{"formula": "C12H2AgBr2N4", "sg": "P-1", "xc": "r2SCAN+rVV10", "E_form [eV atom⁻¹]": 0.3}
{"formula": "HfCoGa intermetallic", "sg": "P-62m", "case": "(10-10) surface plane, terminated by a half layer of Ga over Co", "xc": "r2SCAN", "electron work function [eV]": 4.3}
{"formula": "CuAu-type copper indium sulfide", "case": "V_In center", "xc": "r2SCAN with HSE06 band edges", "remark": "further charges may be stable", "unpaired electron count at charge 0": 1, "unpaired electron count at charge -1": 0.00, "unpaired electron count at charge -2": 1, "unpaired electron count at charge -3": 0.00}
{"formula": "(1 2 0)-oriented KGeON surface", "sg": "Pca21", "case": "terminated by K (out of KGe) over O, N, Ge (out of KGe) and K", "xc": "r2SCAN", "outward displacement of the outermost K atoms relative to the slab centre [Å]": -0.06}
{"formula": "Ba2SiSe4", "sg": "P21/m", "case": "V_Se center, crystallographic site 4f, (x, y, z) = (0.01, 0.51, 0.28)", "xc": "DD-RSH-CAM", "remark": "further charges may be stable", "trap level Et − Ev (2+/+) [eV]": 1.37, "trap depth Ec − Et (2+/+) [eV]": 2.45, "trap level Et − Ev (+/0) [eV]": 1.50, "trap depth Ec − Et (+/0) [eV]": 2.32}
{"formula": "(1 1 0)-oriented BaVOF4 surface", "sg": "Fdd2", "case": "terminated by OF over F", "xc": "r2SCAN+U", "outward displacement of the outermost O atoms relative to the slab centre [Å]": -0.10, "outward displacement of the outermost F atoms relative to the slab centre [Å]": -0.19}
{"formula": "Co2Al2Si", "sg": "P-3m1", "case": "(01-11) surface, ending in Al over Co", "xc": "r2SCAN", "outward displacement of the outermost Al atoms relative to the slab centre [Å]": -0.11}
{"formula": "Mo0.25Mn0.75O2", "sg": "P42/mnm", "case": "random solid solution", "xc": "r2SCAN+U", "mixing energy [meV per atom]": -17.0, "regular-solution coefficient of the mixing energy [eV per shared site]": -0.272, "net magnetic spin moment μ_spin [μB/atom]": 0.92, "ρ [g/cm^3]": 5.33, "unit-cell volume increase over the Vegard value [%]": 3.1}